{"compound": "MgAgCl3", "space_group": "P-31m", "system": "(10-10) surface, 17.0 Å film", "method": "HSE06 hybrid DFT", "ionization potential (IP) [eV]": 8.29}